First-principles data

A recoiling O atom in SiO₂ (α-quartz phase, one run, 22.6 eV primary knock-on atom with 2 bonds to Si, 180 atoms, T = 0 K, initial velocity along [0.45 0.55 -1 -0.62] at 48° to one of its bond vectors, aimed 0.6 Å off the O atom 4.5 Å ahead) was studied in r2SCAN molecular dynamics, where its ΔE_pot at 2.73 fs (relative to the pristine crystal) equals 2.39 eV, its ΔE_pot at 4.1 fs (relative to the pristine crystal) equals 4.37 eV, its ΔE_pot at 5.53 fs (relative to the pristine crystal) equals 5.36 eV, its ΔE_pot at 8.62 fs (relative to the pristine crystal) equals 6.62 eV, its ΔE_pot at 12.84 fs (relative to the pristine crystal) equals 9.96 eV and its ΔE_pot at 18.86 fs (relative to the pristine crystal) equals 11.50 eV.

the gas-phase silylation Ru(MeCp)2 + SiH4 → Ru(MeCp)(SiH3) + MeCpH (MeCpH: 1-methylcyclopentadiene) was studied in ωB97M-V//ωB97X-D3(BJ) (remark: not checked against measurements), where its 298 K enthalpy of the transition structure for elementary step 1 of 2 on the singlet PES relative to infinitely separated reactants equals 148.8 kJ mol⁻¹.

Within harmonic transition-state theory on RPBE//rev-vdW-DF2, the reaction CoCp(CO)2* + H* → Co(CO)2* + CpH* on Al/Co-terminated CoAl(110) (remark: the program warned about an electronic state; only an estimate, as no saddle converged) is found to have a log10 of the forward rate constant in s⁻¹ at 200 °C, per site at unit coverages of 0.6, a log10 of the forward rate constant in s⁻¹ at 300 °C, per site at unit coverages of 3.1 and a log10 of the forward rate constant in s⁻¹ at 400 °C, per site at unit coverages of 4.9.

Cl adsorbed on free-standing single-layer h-BN was studied in rev-vdW-DF2, where its stable charge state at midgap Fermi level equals -1 e.